[DFT-r2SCAN] amorphous InGaZnO4 (cooled at 270 K/ps), O atom (bonded to 1 In, 1 Ga and 1 Zn at 1.88 to 2.07 Å), defect-free, quenched sample 2 (remark: such values missed their lab check; a learned potential made the glass): ¹⁷O quadrupolar coupling constant C_Q = 4.28 MHz, η_Q = 0.34